compound  symmetry  case  functional  lattice constant a [Å]  lattice constant c [Å]  mean distance from the doped site to its 12 nearest neighbours [Å]  change in volume per atom [%]
FeIr2Pt  I-4m2  substitutional manganese impurity at the iron site, 1 in 8  r²SCAN  3.839  7.651  2.723  0.185